When Al₃AgLa₃Ge₂ [P6̄2m] is calculated with PBEsol, the E_form is -0.62 eV atom⁻¹.

We ran r2SCAN on the NbTiO₄(110) surface [I4₁md] (film thickness 4.7 Å) and found that its surface formation energy is 1.10 J/m2.